First-principles data

Q: What does PBE give for a Na_Zr center in ordered Zr0.5Ti0.5C in R-3m (1 in every 7 substituted)?
A: The lattice constant a is 3.207 Å, the lattice constant c is 15.74 Å, the mean distance from the doped site to its 6 nearest neighbours is 2.421 Å and the change in volume per atom is 0.359 %.

Q: What does PBEsol give for an O_N center in In1 N2 Y1 in R-3m (1 in every 14 substituted)?
A: The lattice constant a is 3.406 Å, the lattice constant c is 16.10 Å, the mean distance from the doped site to its 6 nearest neighbours is 2.438 Å and the change in volume per atom is 0.829 %.

Task: estimate the LDA result for a Cd1 Mn1 S1 Se1(11-20) slab in R3m (film 7.6 angstroms in thickness) (remark: not the ground state).
Answer: net moment 1.24 μB/atom

Q: What does PBEsol give for an As_Se center in a sheet of Se1 Sn1 Te1 (14.3% As doping) (remark: doubtful)?
A: The work function is 4.97 eV.

Q: What does PW91 give for a δ-Al3Ni2(0001) slab in P-3m1 (film 14.7 angstroms in thickness)?
A: The density of states within about 0.2 eV of the Fermi level is 0.260 states/eV per atom.

Q: What does GLLB-SC give for an atomically thin sheet of Mo1 Se1 Te1 in P-3m1 (N = 2 layers)?
A: The hole mass (harmonic mean over directions) is 0.730 m_e.

Task: estimate the PBEsol result for a Ga2 Li3(0001) slab in R-3m (film 4.6 angstroms in thickness).
Answer: surface energy 0.75 J/m2

Task: estimate the PBE result for a neutral Mg-on-Zn antisite in Mg2ZnO3 in I4/mmm (under +0.75% of biaxial strain in the (001) plane, 30-atom cell, from the pure elements) (remark: doubtful: it includes the strain energy of another functional's geometry).
Answer: defect formation energy -2.71 eV

Q: What does HSE06@PBE give for a (0001) film of SrCd2P2 (about 15 Å thick (on the ordered crystal's own axes), with Mg for the outermost Cd)?
A: The calculated band gap is 1.82 eV.

Task: estimate the LDA (VWN) result for a Pb_Li center in Li1 O1 Rb1 in P63/mmc (1 in every 8 substituted) (remark: doubtful: the moment doesn't fit the electron count, so bands are partly filled on this k-mesh).
Answer: net spin moment of the cell 0.875 μB and largest spin moment on one atom 0.141 μB

Q: What does r²SCAN give for an In_Si center (site 1 of 4) in C5 Ge1 Si6 in Pmm2 (1 in every 24 substituted)?
A: The substitution energy is 1.57 eV.

Q: What does PBE give for a K_Cs center in Cs1 Hg2 in Fd-3m (1 in every 8 substituted) (remark: doubtful)?
A: The substitution energy is -0.05 eV.